Calculated properties

* Hf$_{6}$CN$_{2}$ (space group P-31m, trigonal), (11-20)-oriented surface, thickness t = 8.3 Å: r2SCAN meta-GGA work function 3.49 eV
* Ti$_{4}$CoBi$_{2}$ (space group I4/mcm, tetragonal), (101)-oriented surface, thickness t = 10.9 Å: GGA-PBEsol work function 3.79 eV
* Ti$_{5}$Ru$_{3}$, thin (110)-oriented layer, ≈9 Å thick, Ru → Fe substitution at the outermost Ru sites: HSE06 hybrid DFT work function 4.24 eV
* Mg4La2PtPd (space group Amm2), (010) surface, 4.3 Å film: r²SCAN+D3(BJ)+SOC work function 2.76 eV
* Ni5Ge (space group Cmme), (110) surface, 8.1 Å film: r2SCAN meta-GGA work function 4.89 eV
* YbPdZn, thin (001)-oriented layer, ≈8 Å thick, Yb → Y substitution at the outermost Yb sites: r2SCAN meta-GGA work function 3.04 eV
* TaCu$_{2}$Zn$_{3}$ (space group P4/mmm, tetragonal), (110)-oriented surface, thickness t = 8.0 Å: HSEsol+SOC work function 4.43 eV
* YAu$_{2}$ (space group I4/mmm, tetragonal), (001)-oriented surface, thickness t = 8.9 Å: DFT-LDA work function 5.03 eV
* PtNi3 (space group R-3m), (11-20) surface, 6.5 Å film: DFT-LDA work function 4.69 eV
* Ca3Zn2Si4 (space group C2/m), (010) surface, 8.2 Å film: GGA-PBEsol work function 3.59 eV
* HfNbTi$_{2}$C$_{4}$ (space group Cm, monoclinic), (010)-oriented surface, thickness t = 6.3 Å: GGA-PBEsol work function 3.61 eV
* PdNiAuIn$_{2}$ (space group P3m1, trigonal), (11-20)-oriented surface, thickness t = 4.3 Å: r2SCAN meta-GGA work function 4.43 eV
* ScAlGe (space group Cmcm, orthorhombic), (010)-oriented surface, thickness t = 19.6 Å: GGA-PBEsol work function 3.01 eV
* Pd$_{4}$Au$_{3}$In$_{2}$ (space group C2/m, monoclinic), (100)-oriented surface, thickness t = 8.3 Å: r²SCAN+rVV10 work function 4.72 eV
* TaPt2 (space group Cmcm), (001) surface, 11.8 Å film: r²SCAN+rVV10 work function 5.05 eV
* V$_{8}$Ni (space group I4/mmm, tetragonal), (100)-oriented surface, thickness t = 17.4 Å: GGA-PBEsol (remark: doubtful: the cells may be in different spin or electronic states, so their differences needn't come from the stated change) work function 4.02 eV
* Si$_{2}$C (space group I4$_{1}$/amd, tetragonal), (110)-oriented surface, thickness t = 5.7 Å: HSE06 hybrid DFT work function 5.14 eV
* BaNiGa$_{2}$ (space group R-3m, rhombohedral), (11-20)-oriented surface, thickness t = 4.1 Å: r2SCAN meta-GGA work function 3.05 eV
* MoSSe, Cl$_\text{Se}$ center in a sheet, substituted fraction x = 1/12: r²SCAN+D3(BJ)-ATM (remark: doubtful) work function 4.17 eV
* CaCu2Al (space group R3m), (11-20) surface, 6.3 Å film: HSE12s work function 3.46 eV
* MnP-type PtGe, (110)-oriented surface, thickness t = 7.8 Å: r2SCAN meta-GGA work function 4.81 eV
* Au$_{3}$InSbBi (space group P2$_{1}$/m, monoclinic), (010)-oriented surface, thickness t = 6.1 Å: AM05 work function 4.22 eV
* NbMo$_{4}$ (space group I4/m, tetragonal), (100)-oriented surface, thickness t = 7.1 Å: SCAN+rVV10 work function 4.35 eV
* Ti$_{2}$Cr (space group I4/mmm, tetragonal), (101)-oriented surface, thickness t = 5.8 Å: TM work function 3.46 eV